DFT results

crystal  space group  system  theory  remark  V/N [A^3/atom]
rhombohedral Al₅In₂N₄As₃  R3m  -  MACE-MPA-0 (machine-learned potential)  doubtful: it relaxed to a cell whose proportions differ from the given one's by over 8%  18.4
orthorhombic Cd₃Be₂STe₄  Imm2  at a pressure of 8 GPa  MACE-MPA-0+D3(BJ) (machine-learned potential)  -  23.8
Pd3Cu5  Cmmm  +1.6% uniaxial strain along [001]  MEAM (force field)  -  12.4
monoclinic ordered Mo₀.₅W₀.₅Pt₅  C2/m  -  HSE06  -  15.1
hexagonal PdTiS₂  P-6m2  -  GGA-PBEsol  -  17.1
Li2H4O2BrI  Pmm2  -0.5% uniaxial strain along [001]  r²SCAN  -  14.2
tetragonal ordered FeAl₀.₂₅Ga₀.₇₅Ge  I4mm  -  HSE06  -  14.0
tetragonal Ru₅TaSi₄  P4/mmm  -  LDA  -  12.8
Ba2H2BrI  P4mm  -  r²SCAN  -  27.7
monoclinic ordered Rb₀.₅K₁.₅ZnAsH  Pm  under uniaxial strain of -3.6% in the [001] direction  LDA  -  23.8
hexagonal Al₃Ni₂CoZr₃  P-62m  -  BEEF-vdW  -  16.1
monoclinic TiLu₂O₅  C2/c  -  SevenNet-l3i5 (machine-learned potential)  -  12.7